Simulation summary

* beta-Ga2O3 [C2/m], Al on Ga's site next to Mg on Ga's site, charge 0, spin 1/2, on the Ga site with 6 O at a mean 2.00 Å and the Ga site with 6 O at a mean 2.00 Å, about C1 symmetry, nucleus: Al with 6 O at 1.88 to 2.00 Å, part of the defect, 2.0 Å from the atom with the most spin: HSE06 quadrupole coupling constant CQ(²⁷Al) 4.71 MHz, ηQ 0.17, site spin magnetisation (Voronoi-cell integration) -0.007 electrons, s-orbital spin population in the atom's PAW sphere -0.002 electrons, p contribution to the site's PAW-sphere spin magnetisation -0.004 electrons, Nd↑ − Nd↓ in the atom's PAW sphere -0.002 electrons
* F diffusion along the coincidence interface of Rh(111) with bcc Ta(110), CSL-type match of 6:5 surface cells, in-plane rotation 19.5°, Ta strain -0.4% and -2.4%: r2SCAN (remark: this method missed its lab check; an idealized interface; metastable, as the host can rebuild around the defect; may depend on the cell's width; the defect probably lies lower away from the interface) minimum activation energy over directions, referenced to bulk diffusion -1.86 eV, lowest grain-boundary diffusion activation energy relative to bulk, including the segregation energy -3.33 eV
* Si(100)-(2×1), with one H on each dimer atom, then modified (H replaced by Br: 3.4 per nm²), recoil ejection of SiBr from the surface, kick along the outward normal to the group SiBr as a whole, which has 3 Si-Si bonds to the surface and whose Si lies 2.07 Å below the highest atom, 1.18 nm² cell at 0 K: PBEsol on r2SCAN geometries (remark: the same calculation in r2SCAN missed its lab check on differences between elements' cohesive energies) energy to remove a neutral SiBr fragment to infinity without any relaxation 6.41 eV
* sapphire (Al₂O₃), vacancy–yttrium complex (VO–YAl), charge -1, spin 1/2, about C1 symmetry, nucleus: O with 4 Al at 1.83 to 1.98 Å, 3.15 Å from the atom with the most spin: HSE06 p contribution to the site's PAW-sphere spin magnetisation 0.016 electrons
* gaseous CuF(vtms), name: fluoro(vinyltrimethylsilane)copper: G0W0@ωB97X-D3(BJ)//ωB97X-D3(BJ) (remark: not checked against measurements) binding energy of occupied level 13 counted down from the HOMO, degenerate levels counted once 14.0 eV, binding energy of occupied level 14 counted down from the HOMO, degenerate levels counted once 14.3 eV, binding energy of occupied level 15 counted down from the HOMO, degenerate levels counted once 14.8 eV, binding energy of occupied level 16 counted down from the HOMO, degenerate levels counted once 15.3 eV, binding energy of occupied level 17 counted down from the HOMO, degenerate levels counted once 16.1 eV, binding energy of occupied level 18 counted down from the HOMO, degenerate levels counted once 17.1 eV
* fluorinated (-111)-oriented slab of monoclinic ZrO₂ with 18.0 × 10¹⁴ fluorine atoms per cm², ligand transfer F* + SiHCl(CH3)2 → H* + SiFCl(CH3)2, which hands H to a top Zr atom (originally bonded to 5 F and 3 O), 1.33 nm² slab cell: r2SCAN+rVV10 (remark: this method missed its lab check on barriers; the product has a lower form; the starting site has a lower form; the surface is metastable, as it has a lower form) largest cumulative energy rise from any state to a later one on the reaction and desorption pathway 1.42 eV
* C [Fd-3m, No. 227], oxygen–magnesium complex (OC–MgC), charge 0, spin 1, about Cs symmetry, nucleus: C with 3 C at 1.49 to 1.50 Å and 1 Mg at 2.43 Å, with the most spin: HSE06 (remark: the ground state is unsure) smallest-magnitude principal value of the ¹³C hyperfine tensor 33.8 MHz, ¹³C hyperfine principal value A2 (intermediate in magnitude) 34.2 MHz, largest-magnitude principal value of the ¹³C hyperfine tensor 150 MHz, core-polarization correction to the ¹³C Fermi-contact hyperfine coupling -46.1 MHz
* bixbyite Y₂O₃ exposing an adsorbate-free (111) plane, O atom (bonded to C, and to Y of the surface) of intact adsorbed HCOOH, surface coverage 0.52 nm⁻²: r2SCAN+rVV10 (remark: at best metastable, as a reacted form is lower) internuclear distance of the oxygen-carbon bond 1.31 angstrom, oxygen–yttrium bond distance to the surface 2.27 angstrom, z coordinate relative to the highest non-hydrogen atom of the slab without adsorbate 1.1 angstrom
* amorphous InGaZnO_x (In/Ga/Zn molar ratio 1/3/6), O atom (bonded to 2 Ga and 1 Zn; 3.08 Å from the defect) (the higher in coupling of 2 such) at an O vacancy (charge +2; the missing O was bonded to 1 Ga and 3 Zn; nearest metals Ga at 2.0 Å, Zn at 2.1 Å, Zn at 2.7 Å, Zn at 2.8 Å and Ga at 3.4 Å): HSE06 on r2SCAN geometries (remark: such values missed their lab check; a learned potential made the glass) nuclear quadrupole coupling constant C_Q of ¹⁷O 5.82 MHz
* NH₂/NH-terminated β-Si₃N₄(0001) (6.0 NH₂ nm⁻², 6.0 NH nm⁻²), band of the scissor of NH2 bonded to Si (3 modes per cell) at the reacting site after the step N-H* + HfBr4 → N-HfBr3* + HBr, 1.5 nm² per periodic cell: r2SCAN+rVV10 (remark: such values missed their lab check in r2SCAN+rVV10; the product may have lower forms) harmonic vibrational frequency of the band's lowest mode 1552 cm⁻¹, highest harmonic normal-mode frequency within the band 1581 cm⁻¹
* freestanding ZrO₂ membrane with (101) faces and 6 cation layers, derived from the tetragonal P42/nmc polymorph, Miller indices based on a 3.6 × 3.6 × 5.2 Å unit cell, unpassivated, 2 Lu_Zr + 1 V_O per 45 Å² cell, Lu in the surface cation layer: r2SCAN+rVV10 (remark: not checked against measurements) average effective coordination number of Lu 6.05, average Lu bond length 2.246 angstrom, average net Bader charge per Lu atom 2.15 e, d_min(Lu–Lu) 3.60 angstrom, minimum Lu–oxygen vacancy separation 2.20 angstrom, average change in the vectors between bonded atoms far from any dopant 0.03 angstrom
* amorphous In-Ga oxide (In:Ga = 1:2), O atom (bonded to 1 In and 2 Ga; 2.90 Å from the defect) at interstitial H (charge +1; as a hydroxyl; nearest metals Ga at 2.3 Å, In at 2.6 Å, In at 2.6 Å, Ga at 2.7 Å and Ga at 2.7 Å): r2SCAN (remark: not checked against measurements; a learned potential made the glass; without the cell's charged background, about 0.2 eV higher per unit of positive charge; with the core hole its sign may differ) initial-state contribution to the O 1s binding energy shift from the average over O atoms in the defect-free film 0.10 eV, initial-state O 1s core-level binding energy shift relative to the same atom in the defect-free structure 0.06 eV
* 4H-SiC, phosphorus–magnesium complex (PC–MgSi), 4H, charge state +2, spin 3/2, kk configuration on C and Si sites, near-C3v point group: r2SCAN on HSE06 geometries net spin magnetization summed over all C sites 2.52 electrons, net spin magnetization summed over all Mg sites 0.13 electrons, net spin magnetization summed over all P sites 0.20 electrons, net spin magnetization summed over all Si sites 0.14 electrons
* AlSb [F-43m], Co on Al's site, charge -1, 3 unpaired electrons: PBEsol (remark: its small supercell probably lowers the symmetry) d_Co–Sb (4 nearest Sb) 2.51 angstrom, stretching force constant between cobalt and each of its 4 nearest antimony atoms 5.3 eV/Å²
* monoclinic β-Ga₂O₃ (C2/m) with 4.17% of the Ga atoms replaced by Mn (1.6×10²¹ cm⁻³), r2SCAN cell dimensions of the dopant-free crystal, periodic neutral dopants on 6-coordinate sites with O ligands, local point group m, spin-orbit effects excluded: r2SCAN (remark: not checked against measurements; another form is close in energy, and other methods may prefer it; other states lie between the host-like edges) calculated energy gap change due to doping, between the band edges of host character 0.105 eV
* a bilayer of GaSe-type GaInS2 (S-In-Ga-S from the bottom) on ZrS2 sliding from AbC AccA to AbC BaaB stacking, sites lettered from the bottom, anions in capitals, strained to a common lattice: optB86b-vdW (remark: not checked against measurements) a 3.688 angstrom, change in the electrostatic potential discontinuity, top-side minus bottom-side vacuum -40.0 mV, switchable out-of-plane polarization P_2D (half the absolute change in dipole per area) 0.177 pC/m, τ_max out of AbC AccA stacking 349 MPa
* bare InP(110) surface, recoil ejection of P from the surface, P sitting 0.01 Å below the top atom, 3-fold coordinated to substrate In, kicked straight out along the normal, lateral cell area 1.47 nm², 0 K: PBEsol on r2SCAN geometries (remark: not checked against measurements) energy to remove a neutral P atom to infinity without relaxation 5.66 eV
* MoSi2 [I4/mmm], cleavage through a sheet of interstitial C in the (001) plane, C11b structure, 2.44 C per nm² or 1 per 4 primitive cells of the plane, neutral cell, cut between atomic planes 1.33 Å apart, with Si outermost on both sides, with C in the crystal before cleaving: r2SCAN C Bader charge -2.50 e, minimum C-Si distance 1.832 angstrom, out-of-plane expansion at the sheet 0.18 angstrom
* germanium vacancy near the interface of SiO₂ with the (001) surface of relaxed Si₀.₂₅Ge₀.₇₅, in the Si₀.₂₅Ge₀.₇₅, 3.3 Å away from interface 2, site bonded to 3 germanium and 1 silicon atoms: HISS (remark: one site in one model; a nearby site is lower; a lower state of another sort isn't counted; the same calculation in HSE06 missed its lab check) defect effective U parameter centered on charge state 0 0.22 eV, defect effective U parameter centered on charge state -1 0.76 eV, defect effective U parameter centered on charge state -2 0.43 eV
* ZrSi₂ [Cmcm, No. 63], cobalt diffusion by exchange with a vacancy, substitutional on the Zr site, bound to V_Zr, lattice parameters c < a < b: r2SCAN (remark: not checked against measurements) solute–vacancy binding energy (positive = attractive) 0.76 eV
* O vacancy near the SiO₂/Si₀.₇₅Ge₀.₂₅(001) interface, with Si₀.₇₅Ge₀.₂₅ strained to Si, 5.7 Å into the amorphous SiO2 from interface 1, total charge 0, reaction: Si-Si + NH3 → Si-NH2 + H-Si: HISS + transition-state theory with a kT/h prefactor (remark: one path at one site in one model; an end point may not be fully relaxed; may include a change elsewhere in the stack; not checked against measurements) log10(k_rev/s⁻¹) with zero-point energy correction at 125 °C -18.9, log10(k_rev/s⁻¹) with zero-point energy correction at 400 °C -5.7
* a free-standing (111) film of 6 cation layers cut from monoclinic (P21/c) ZrO2, bare, doped with 1 Ti for Zr per 49 Å² cell, dopants in the second cation layer: one-shot HSE06 on r2SCAN+rVV10 orbitals and geometries (remark: not checked against measurements; the k-mesh can miss a band edge) dopant-side surface ionization potential 7.86 eV, far-side ionization potential (IP) 7.73 eV, electron affinity of the surface near the dopants 2.74 eV, E_vac − E_CBM at the far surface 2.61 eV, calculated band gap (counting any surface states) 5.1 eV
* CuAl₂(001) surface reaction AlH(CH₃)₂* → Al(CH₃)₂* + H* (θ phase, Al-terminated slab, 9.6 at./nm² of preadsorbed Cl), slab cell with a surface area of 1.46 nm²: harmonic transition-state theory on optB88-vdW//rev-vdW-DF2 (remark: the same calculation in rev-vdW-DF2 missed its lab check on clean surfaces' barriers; the layer has a lower arrangement that the search missed; the surface itself rearranges; the layer rearranges into a higher form than its reference, and a lower one may exist; may include a further rebuilding of the surface; any barrier to entering the layer is left out) log10 of the reactive sticking coefficient at 300 °C, neglecting site blocking by the layer 0.0
* monoclinic HfO₂ [P2₁/c, No. 14], lutetium–carbon complex (LuHf–CO), charge +3, on the O site with 3 Hf at 2.04 to 2.14 Å, atom: C with 2 O at 1.32 to 1.33 Å and 2 Hf at 2.39 to 2.65 Å, part of the defect: r2SCAN ground-state Bader charge of C 1.16 e
* ZnTe [F-43m], Sn on Zn's site, in its lowest form at each charge: r2SCAN (remark: not checked against measurements) isotropic elastic dipole in charge state 0 (positive for lattice expansion) 9.0 eV
* NiCl₂ on Al/Ni-terminated NiAl(110) with 22.4 preadsorbed Ni atoms per nm², slab cell with a surface area of 0.94 nm²: r2SCAN+rVV10//rev-vdW-DF2 (remark: the same calculation in rev-vdW-DF2 missed its lab check on clean surfaces; the surface itself rearranges; may include the slab's own magnetism; the layer rearranges into a higher form than its reference, and a lower one may exist; an adsorbed state may be short-lived) chemisorption or physisorption energy (negative if bound) -3.97 eV, change in adsorption energy relative to the clean surface (positive = weaker binding) -1.21 eV
* pristine anatase TiO₂(101), O atom (bonded to 2 H, and to Ti of the surface; donating 2 H bonds to O) of intact adsorbed H2O, surface coverage 0.86 nm⁻²: r2SCAN ΔSCF on r2SCAN+rVV10 geometries O 1s core-level binding energy (CLBE, from the surface's pre-adsorption vacuum level, aligned to one measured peak) 539.38 eV, oxygen 1s core-electron binding energy shift (ΔCEBE) from the same level in the substrate 3.80 eV, initial-state term of ΔEB(O 1s) relative to the substrate line 1.18 eV, O 1s final-state shift vs. the substrate line 2.62 eV
* gas-phase reaction MoCl5 + SiH3OH → Mo(OSiH3)Cl4 + HCl, second reactant: a molecular model of a lone silanol, in its smallest model; surface modeled: silica: CCSD(T)//ωB97X-D3(BJ) (remark: not checked against measurements) 298 K reaction enthalpy -39.8 kJ mol⁻¹
* amorphous In-Zn oxide (In:Zn = 2:1), In atom (bonded to 4 O; 3.63 Å from the defect) at an O vacancy holding one H (charge -1; as H on metal; the missing O was bonded to 4 In; nearest metals In at 1.7 Å, In at 2.4 Å, In at 2.5 Å, In at 2.5 Å and Zn at 2.8 Å): LAK on r2SCAN geometries (remark: such values missed their lab check, which had only other elements; a learned potential made the glass; it may ionize in a larger cell; metals trap two of the electrons, and in HSE06 such forms are almost never as stable as charge +1; includes a lasting rearrangement of the glass) ¹¹⁵In NMR quadrupolar coupling parameter C_Q 299 MHz
* rutile SnO2 [P42/mnm], rhenium dopant on a tin site, most stable configuration of each charge state: r2SCAN (remark: the supercell may bias an open shell's anisotropy; not checked against measurements) P_min (q = 0), lowest principal value of the elastic dipole tensor Pij (P > 0 for expansion) -2.6 eV, middle principal value of the elastic dipole tensor Pij at q = 0 (positive = expands the crystal) -2.4 eV, elastic dipole tensor, max. principal value (q = 0, > 0 for expansion) -1.7 eV
* initially bare TiN(100), after 5.6 exchanges per nm² of N for O, one impact of a neutral 25 eV Ar atom, perpendicular impact aimed 0.1 Å from the highest Ti atom, trajectory 0.10 Å from an Ti lying 0.2 Å below the top and 1.94 Å from an N at the top, slab temperature 0 K, depth increasing into the slab from zero at the host's highest atom, negative above it: r2SCAN molecular dynamics (remark: one trajectory, not a mean) r(projectile–nearest atom) at t = 1.2 fs 4.26 angstrom, r(projectile–nearest atom) at t = 7.1 fs 3.61 angstrom, r(projectile–nearest atom) at t = 13 fs 2.96 angstrom, r(projectile–nearest atom) at t = 18.9 fs 2.31 angstrom, r(projectile–nearest atom) at t = 24.9 fs 1.72 angstrom, r(projectile–nearest atom) at t = 28.7 fs 1.52 angstrom
* gas-phase formation of WH₃(O)F and HF from WH₂(O)F₂ and H₂ by protonolysis: transition-state theory with Eckart tunneling on ωB97M-V//ωB97X-D3(BJ) (ωB97X-V for some structures) (remark: this method missed its lab check on rates) log10 per-collision reaction probability (HPL, 100 °C) -19.2, log10 per-collision reaction probability (HPL, 200 °C) -15.9, log10 per-collision reaction probability (HPL, 300 °C) -13.7, log10 per-collision reaction probability (HPL, 400 °C) -12.2